DFT results

tetragonal NbMo2Pt (P42/mmc), neutral Mo antisite on the Pt site, 32-site supercell, all Δμ = 0 relative to the elemental phases | r²SCAN+SOC | E_form: 0.8 eV
Ca2TaPt3Ge4 (P-4m2), neutral Pt vacancy (8-fold site), 30-atom cell, from the pure elements | r²SCAN+SOC | E_form: 2.8 eV
LuWO4Cl (P-1), neutral Lu vacancy, 42-atom cell, from the pure elements | mBEEF (remark: doubtful: it includes the strain energy of another functional's geometry) | E_form: 13.3 eV
MnS2, neutral vacancy on the S sublattice in a sheet, Mn-rich case, periodic cell with 36 atoms | DFT (PBEsol) | E_form: 0.7 eV
Ca2Rh3P (R-3m), neutral Ca vacancy, 24-atom cell, from the pure elements | r2SCAN meta-GGA | E_form: 2.0 eV
MgCdZn4S6 (P3m1), neutral H interstitial, 36-atom cell, from the pure elements | mBEEF (remark: doubtful: it includes the strain energy of another functional's geometry) | E_form: 2.5 eV
SrNiH6 (R-3m), neutral Sr vacancy, 32-atom cell, from the pure elements | DFT-LDA | E_form: 8.2 eV
tetragonal Ba2MgAu4Zn3 (P-4m2), neutral vacancy on the Ba sublattice, 30-site supercell, all Δμ = 0 relative to the elemental phases | DFT (PBEsol) | E_form: 3.0 eV
tetragonal Nb2Pt9Au (P4/mmm), neutral vacancy on the Pt sublattice (site 4 of 4), 24-site supercell, all Δμ = 0 relative to the elemental phases | HSE06 hybrid DFT (remark: doubtful: it includes the strain energy of another functional's geometry) | E_form: 1.8 eV
K2HgSnSe4 (I-42m), neutral K vacancy, 32-atom cell, from the pure elements | DFT (PBEsol) | E_form: 3.1 eV
Zr8Ga4CN3 (P-3m1), neutral Zr vacancy (site 1 of 4), 48-atom cell, from the pure elements | r2SCAN meta-GGA | E_form: 5.2 eV
Sr4RuGaO8 (Cmmm), neutral Sr vacancy (site 1 of 2), 28-atom cell, from the pure elements | r²SCAN+D3(BJ)-ATM (remark: not the ground state) | E_form: 8.6 eV
orthorhombic Ga3Al4As6Sb (Imm2), neutral Ga antisite on the Al site (site 1 of 4), 28-site supercell, all Δμ = 0 relative to the elemental phases | r2SCAN meta-GGA | E_form: 0.4 eV
SrZn2GeSi (I4mm), neutral Sr vacancy, 25-atom cell, from the pure elements | optB88-vdW (remark: doubtful: it includes the strain energy of another functional's geometry) | E_form: 3.0 eV
tetragonal Pd9GaSn2 (I4mm), neutral vacancy on the Pd sublattice (site 4 of 6), 24-site supercell, all Δμ = 0 relative to the elemental phases | DFT (PBEsol) | E_form: 1.1 eV
trigonal Ba3Hf2ZrO9 (P-3m1), neutral vacancy on the Ba sublattice (site 1 of 2), 45-site supercell, all Δμ = 0 relative to the elemental phases | SevenNet-0 (machine-learned potential) | E_form: 7.6 eV
Y4ZnGa3 (Pmm2), neutral Zn-on-Y antisite (next to 6 Ga and 1 Zn), 32-atom cell, from the pure elements | DFT (PBEsol) | E_form: 1.8 eV
trigonal Au3Cu5Sn8 (P-3m1), neutral H interstitial, 48-site supercell, all Δμ = 0 relative to the elemental phases | r2SCAN meta-GGA | E_form: 0.9 eV
orthorhombic Cd5S2Te3 (Imm2), neutral vacancy on the Te sublattice (site 1 of 2), 30-site supercell, all Δμ = 0 relative to the elemental phases | PET-OMAD-S (machine-learned potential) | E_form: 2.2 eV
rhombohedral Zr4C2NO (R-3m), neutral vacancy on the N sublattice, 32-site supercell, all Δμ = 0 relative to the elemental phases | HSE06 hybrid DFT (remark: doubtful: it includes the strain energy of another functional's geometry) | E_form: 2.9 eV
tetragonal Sc4Co3Ga (P4/mmm), neutral vacancy on the Co sublattice (site 1 of 2), 32-site supercell, all Δμ = 0 relative to the elemental phases | PET-OMat-S (machine-learned potential) | E_form: 1.0 eV
rhombohedral SrMg2ScAu4 (R-3m), neutral vacancy on the Mg sublattice, 32-site supercell, all Δμ = 0 relative to the elemental phases | mBEEF (remark: doubtful: it includes the strain energy of another functional's geometry) | E_form: 1.8 eV
tetragonal LaCuPdSb2 (P4/nmm), neutral vacancy on the Sb sublattice (4-fold site), 40-site supercell, all Δμ = 0 relative to the elemental phases | r²SCAN+D3(BJ) | E_form: 0.7 eV
YIrZn4 (F-43m), neutral Ir vacancy, 24-atom cell, from the pure elements | BLYP (remark: doubtful: it includes the strain energy of another functional's geometry) | E_form: 2.4 eV
YSc6InN8 (R3m), neutral N vacancy (site 1 of 8), 48-atom cell, from the pure elements | DFT (PBEsol) | E_form: 3.3 eV
monoclinic HfNi11P (C2/m), neutral vacancy on the Ni sublattice (next to 2 Hf, 9 Ni and 1 P), 26-site supercell, all Δμ = 0 relative to the elemental phases | DFT (PBEsol) | E_form: 1.3 eV
CoPdNiSi6 (P3m1), neutral Pd-on-Co antisite, 36-atom cell, from the pure elements | SevenNet-l3i5 (machine-learned potential) | E_form: 1.3 eV
rhombohedral Y8SnSb3Te4 (R-3m), neutral Te antisite on the Sb site, 32-site supercell, all Δμ = 0 relative to the elemental phases | mBEEF (remark: doubtful: it includes the strain energy of another functional's geometry) | E_form: -0.2 eV
orthorhombic BaGa2Si2 (Cmcm), neutral vacancy on the Si sublattice, 30-site supercell, all Δμ = 0 relative to the elemental phases | DFT (PBEsol) | E_form: 1.4 eV
cubic RhCu7 (Fm-3m), neutral N interstitial, Rh-rich case, periodic cell with 32 atoms | SevenNet-l3i5 (machine-learned potential) | E_form: 1.0 eV
monoclinic CsSnF2Br (Cm), neutral Li interstitial, 35-site supercell, all Δμ = 0 relative to the elemental phases | r2SCAN meta-GGA (remark: doubtful: it includes the strain energy of another functional's geometry) | E_form: -0.9 eV
cubic ScPdNi4 (F-43m), neutral vacancy on the Sc sublattice, 24-site supercell, all Δμ = 0 relative to the elemental phases | r2SCAN meta-GGA | E_form: 5.2 eV